Computed values

crystal, space group, system, functional, average nearest-neighbor outward relaxation at the defect site [angstrom], max. displacement of host atoms [angstrom]
BaCu2Pt3, "P6/mmm, no. 191", "neutral copper-on-platinum antisite defect, calculated in a cell of 36 atoms", DFT (r2SCAN), -0.037, 0.044
In6YZn, "P4/mmm, no. 123", "neutral zinc-on-yttrium antisite defect, calculated in a cell of 32 atoms", DFT (r2SCAN), -0.080, 0.145